Calculated properties

When rhombohedral La$_{2}$CdCoO$_{6}$ (R$\bar{3}$, #148) is calculated with r2SCAN+U, the volume is 12.7 Å³/atom.
We ran r2SCAN on orthorhombic CsRh$_{2}$O$_{4}$ (Pmmn, #59) and found that its volume is 16.1 Å³/atom.
When KBa2V2F11 (C2/m) is calculated with r2SCAN+U, the volume is 16.8 Å³/atom.
We ran r2SCAN on tetragonal Ba$_{2}$V$_{2}$OSe$_{2}$F$_{2}$ (I4/mmm, #139) and found that its volume is 19.1 Å³/atom.
When EuNiAl9 (P63/mmc) is calculated with r2SCAN, the volume is 17.6 Å³/atom.
We ran r2SCAN+U on rhombohedral PbMo(BO$_{3}$)$_{2}$ (R$\bar{3}$, #148) and found that its volume is 11.9 Å³/atom.
When orthorhombic ZrPd$_{5}$Au$_{6}$ (Immm, #71) is calculated with r2SCAN, the volume is 16.6 Å³/atom.
We ran r2SCAN on orthorhombic ZrAgAu (Imm2, #44) and found that its volume is 18.7 Å³/atom.